Simulation summary

When diffusion of titanium atoms through the body-centred cubic tungsten lattice is calculated with RPBE (remark: the same calculation in r2SCAN missed its lab check), the migration energy of the substitutional titanium–tungsten vacancy complex is 1.75 eV.